Simulation summary

Q: What does r2SCAN + T-matrix and Boltzmann transport give for Nb on In's site in bixbyite In2O3 (space group Ia-3) (C2-symmetric In site, charge +2, no free-carrier scattering, 1e20 defects/cm³) (remark: this method missed its lab check on dopants that give free carriers; the defect's scattering is probably a little low)?
A: The avg. phonon-defect scattering rate (ΔIFC only, f = 0.5 THz) is 0.020 ns⁻¹, the avg. phonon-defect scattering rate (ΔIFC only, f = 1 THz) is 0.32 ns⁻¹, the avg. phonon-defect scattering rate (ΔIFC only, f = 1.5 THz) is 1.7 ns⁻¹, the avg. phonon-defect scattering rate (ΔIFC only, f = 2 THz) is 6.2 ns⁻¹, the avg. phonon-defect scattering rate (ΔIFC only, f = 3 THz) is 42 ns⁻¹ and the avg. phonon-defect scattering rate (ΔIFC only, f = 4 THz) is 53 ns⁻¹.

Task: estimate the CCSD(T)//ωB97X-D3(BJ) result for the gas-phase dissociation Hf(NMe2)(OH)2 → Hf(OH)2 + NMe2 (remark: not checked against measurements).
Answer: 0 K bond dissociation energy 3.70 eV

Q: What does harmonic transition-state theory on optB88-vdW//rev-vdW-DF2 give for breakdown of Co(PF₃)₃ already adsorbed on Al/Co-terminated CoAl(110) into Co(PF₃)₂* and PF₃* (remark: the same calculation in rev-vdW-DF2 missed its lab check on barriers; the program warned about an electronic state; the barrier may be far too high, as the path may not begin at the reactant's lowest pose; only an estimate, as no saddle converged)?
A: The log10 k_f(200 °C) in s⁻¹ is 8.6, the log10 k_f(300 °C) in s⁻¹ is 9.3, the log10 k_f(400 °C) in s⁻¹ is 9.8 and the log10 of the reverse rate coefficient in s⁻¹ per surface site at 300 °C, for unit coverages of the reacting species is 3.7.

Task: estimate the PBE0-D3(BJ)//ωB97X-D3(BJ) result for gaseous AlMe2(Me-amd) (name: (N,N'-dimethylacetamidinato)dimethylaluminium) (remark: not checked against measurements; the ion is at best metastable; a dipole-bound anion wouldn't show in this basis).
Answer: adiabatic electron affinity E_ea -0.61 eV

Q: What does r2SCAN meta-GGA give for an O atom (bonded to 4 Zn; 2.90 Å from the defect) at an O vacancy (charge 0; the missing O was bonded to 1 In and 3 Zn; nearest metals Zn at 1.6 Å, Zn at 1.7 Å, In at 2.2 Å, Zn at 2.6 Å and Zn at 3.1 Å) in non-crystalline In-Zn oxide of metal composition In:Zn = 1:5 (remark: such values missed their lab check; a learned potential made the glass)?
A: The nuclear quadrupole coupling constant C_Q of ¹⁷O is -2.10 MHz and the asymmetry η_Q of the quadrupole coupling tensor is 0.85.

Task: estimate the RPBE on rescaled r2SCAN geometries result for a freestanding NW (wire axis ∥ [110], D = 0.47 nm) of cubic NiSi₂ (nickel silicide) (space group Fm3̄m, No. 225) (5 atoms/cell, cell formula Ni₂Si₃) (remark: its moments gain little, and may vanish with more k-points).
Answer: max. site magnetic moment 0.16 μ_B, lowest signed atom-resolved magnetic moment (positive along the largest moment) 0.01 μ_B and net total of the atom-resolved magnetic moments (5-atom cell) 0.30 μ_B

Q: What does rev-vdW-DF2 give for the reaction cyclo[C(C(CH2)(CH3))CHCHC(CH3)CHCH]* + O* → cyclo[C(C(CH)(CH3))CHCHC(CH3)CHCH]* + OH* on Ru(0001)?
A: The carbon-hydrogen distance in the activated complex (bond being broken) is 1.46 Å, the H-O bond length in the transition state (forming bond) is 1.29 Å, the transition-state imaginary-mode wavenumber with immobile slab atoms, sign dropped is 1625 cm^-1, the total net Bader charge of the adsorbed species in the TS geometry is -1.35 e and the zero-point energy contribution to the forward activation barrier is -0.16 eV.

Q: What does B3LYP-D4/C-PCM give for transition state 1 of the aqueous SiH(OH)₂-NHSiH₃ + H₃PO₄ reaction (Si-N cleavage, silicon nitride cluster model) (3 further explicit waters, etchant at 1 mol/L, associative path; at this point: Si-O forms and H transfer)?
A: The r(Si–N_leaving) is 1.973 Å, the modulus of the imaginary frequency ω_i is 587 cm^-1, the length of the forming Si–O bond is 1.942 Å and the attack angle relative to the bond to the leaving group is 177 deg.

Q: What does DD-r2SCAN give for rhodium in an interstitial position in sapphire (Al₂O₃) (M_tot = 0 μ_B at q = +3, M_tot = 1 μ_B at q = +2, metastable state at q = +2) (remark: such values missed their lab check)?
A: The Franck–Condon energy E_FC in final charge state +3, from the ground-state geometry of initial charge state +2 is 1.65 eV, the Huang–Rhys S of the final charge state +3 after a vertical transition at the geometry of charge state +2 is 21, the 1D effective phonon energy ħΩ, charge +3, +3/+2 CCD is 72 meV, the Franck–Condon energy E_FC in final charge state +2, from the ground-state geometry of initial charge state +3 is 1.73 eV, the Huang–Rhys S of the final charge state +2 after a vertical transition at the geometry of charge state +3 is 23 and the 1D effective phonon energy ħΩ, charge +2, +3/+2 CCD is 68 meV.

Q: What does ωB97M-V without VV10//ωB97X-D3(BJ) give for gaseous Ru(CO)3 (name: tricarbonylruthenium) (remark: not checked against measurements)?
A: The mean static electronic polarizability ⟨α⟩ is 12.8 Å^3.

Q: What does DFT-LDA give for an R-type WSe₂ homobilayer with AbA AbA stacking (P = 4 GPa along the layer normal, ABC notation starting at the bottom, uppercase for anion sites) (remark: not checked against measurements)?
A: The enthalpy relative to AbA BcB stacking is 218.64 meV per unit cell and the spacing of the atomic planes bounding the van der Waals gap is 3.390 Å.

Q: What does RPBE on r2SCAN geometries give for 1/3[11̄00](0001) slip in hexagonal Ti (space group P6₃/mmc, No. 194) (stretched by 3% perpendicular to the plane, with the work term for that constant stress included) (remark: not checked against measurements; the true top may lie between two points)?
A: The unstable SFE with out-of-plane relaxation only is 358 mJ/m² and the GSFE at full slip (normal relaxation only) is 255 mJ/m².

Task: estimate the r2SCAN-D4//ωB97X-D3(BJ) result for the SiF + O⁺ + 2e⁻ channel in the electron ionization of gas-phase SiOF (remark: not checked against measurements).
Answer: thermochemical threshold E_th(0 K) 19.59 eV

Task: estimate the scalar-relativistic r2SCAN result for the isolated neutral Li–N diatomic system (lowest electronic state identified).
Answer: E_HOMO at R = 0.6 Å -9.16 eV, E_HOMO at R = 0.7 Å -8.39 eV, E_HOMO at R = 0.8 Å -7.66 eV, E_HOMO at R = 0.9 Å -7.03 eV, E_HOMO at R = 1 Å -6.53 eV and E_HOMO at R = 1.1 Å -5.04 eV

Task: estimate the r2SCAN meta-GGA result for an oxygen divacancy in wurtzite ZnO (space group P6₃mc, No. 186) (ground-state structure at each charge state q) (remark: not checked against measurements).
Answer: minimum eigenvalue of the elastic dipole tensor P(q = +2), electron chemical potential at the VBM (positive for a defect that expands the host) 2.1 eV, intermediate principal double-force moment of the defect (elastic dipole, positive = expansive), charge +2, Fermi level at the top of the valence band 4.3 eV and highest elastic dipole principal value for the defect with charge +2, Fermi level at the top of the valence band (expansion positive) 7.6 eV

Task: estimate the a collision-limit estimate on PBE0-D3(BJ) result for the gas-phase reaction In(iPr)3 → In(iPr)2 + iPr (remark: not checked against measurements).
Answer: upper-bound log10 k(p→∞) at 200 °C, with k in s⁻¹ -2.7, upper-bound log10 k(p→∞) at 300 °C, with k in s⁻¹ 1.2 and upper-bound log10 k(p→∞) at 400 °C, with k in s⁻¹ 3.9

Q: What does ωB97M-V//ωB97X-D3(BJ) give for the gas-phase dissociation Rh(CO)(PH3)⁻ → Rh(PH3)⁻ + CO (remark: not checked against measurements; unsure, as CCSD(T) disagrees; a ground state's spin is unsure)?
A: The D(0 K) is 2.47 eV.

Q: What does r2SCAN+SOC give for TaSe3 (space group P21/m) (r2SCAN structure, axes b < a < c) (remark: without dispersion, so weakly bound layers or chains may lie too far apart; its Fermi surface is small, so slight doping could change this greatly)?
A: The mean Fermi velocity v_F is 2.00 ×10⁵ m/s.

Task: estimate the TASK on r2SCAN geometries result for bulk GaAs (F-43m) in which Si substitutes for 6.25% of the As (N_Si = 1.4×10²¹ cm⁻³) (periodically doped with neutral impurities, r2SCAN cell parameters from before doping, excluding SOC) (remark: not checked against measurements).
Answer: hole–dopant scattering potential (rms matrix element × cell volume) for states 0.78 Å⁻¹ apart and 0.29 eV from the band edge 93 eV Å³

Q: What does r2SCAN meta-GGA give for an O atom (bonded to 1 Ga and 3 Zn; 2.80 Å from the defect) at an O vacancy holding one H (charge -1; as H on metal; the missing O was bonded to 2 In, 1 Ga and 1 Zn; nearest metals Zn at 1.7 Å, Ga at 1.7 Å, In at 2.0 Å, In at 2.3 Å and Zn at 3.2 Å) in InGaZnO₄ quenched into the amorphous state at 3 K ps⁻¹ (remark: such values missed their lab check; a learned potential made the glass; it may ionize in a larger cell; metals trap two of the electrons, and in HSE06 such forms are almost never as stable as charge +1)?
A: The nuclear quadrupole coupling constant C_Q of ¹⁷O is 2.69 MHz and the asymmetry η_Q of the quadrupole coupling tensor is 0.59.

Q: What does transition-state theory on rev-vdW-DF2//r2SCAN+rVV10 give for tetrakis(dimethylamido)molybdenum adsorbed on a full inhibitor layer of bis(dimethylamino)dimethylsilane (bound by SiMe2(NMe2)2 → SiC4H12N* + C2H6N*; 1.3 per nm²), less one molecule per cell, on clean W(110) (slab cell with a surface area of 1.48 nm²) (remark: not checked against measurements; the inhibitors move aside, over an unknown barrier; with estimated vibrations)?
A: The Arrhenius desorption activation energy of the intact molecule at 250 °C is 2.69 eV, the log10 k_des (k_des in s⁻¹) for desorption of the intact molecule at 150 °C is -9.0, the log10 k_des (k_des in s⁻¹) for desorption of the intact molecule at 250 °C is -2.8 and the log10 k_des (k_des in s⁻¹) for desorption of the intact molecule at 350 °C is 1.3.

Task: estimate the rev-vdW-DF2 result for SiClI₂ adsorption on Ru/Si-terminated CsCl-type RuSi(110) (remark: this method missed its lab check).
Answer: E_f (vs. HCl(g), SiH₄(g), HI(g), H₂(g)) -4.43 eV

Q: What does ωB97X-D3(BJ) give for the transition state of the gas-phase abstraction Ni(tmeda)Cl2 + H → Ni(CH3N(CH2)CH2CH2N(CH3)CH3)Cl2 + H2 (doublet path; tmeda: tetramethylethylenediamine) (remark: spin-contaminated)?
A: The C-H distance (breaking bond) is 1.47 Å, the MBO(C–H) for the breaking bond is 0.35, the forming H–H bond length is 1.02 Å and the H-H Mayer bond order (forming bond) is 0.38.

Task: estimate the CCSD(T)//ωB97X-D3(BJ) result for dissociative electron capture by gaseous InCl(PH₃) to give In(PH₃) + Cl⁻ (remark: not checked against measurements).
Answer: thermochemical threshold E_th(0 K) 0.96 eV